Computed values

compound & theory & remark & result \\
\hline
hexagonal YCuO2 (10-10) covered by C49 ZrSi2 (010) & r2SCAN+rVV10 with HSE06 band edges & this method failed a lab check: a barrier's change between two metals on one substrate & n-SBH 1.51 eV; p-SBH 2.42 eV \\
a-Nb2Zr2O9 in contact with GaN & r2SCAN with hybrid band edges & a learned potential made the glass; this method failed a lab check: barrier for electrons & electron tunneling barrier 0.935 eV \\
YAg/InP (100) Schottky junction & r2SCAN with HSE06 band edges & this method failed its lab check & n-SBH -0.13 eV; p-SBH 1.46 eV \\
hexagonal MoTe2 (0001) covered by tetragonal Ta2Si (101) & r2SCAN+rVV10 with HSE06 band edges & this method failed a lab check: a barrier's change between two metals on one substrate & n-SBH 0.37 eV; p-SBH 0.84 eV \\